DFT results

compound	space group	method	result
SrLaMn3O7	P2_1, no. 4	PBE+U	magnetic moment per atom 0.3 μB per atom
HgZnTe2	R3m, no. 160	PET-OMat-S (machine-learned potential)	lowest zone-center optical phonon frequency (negative if imaginary) 27.48 1/cm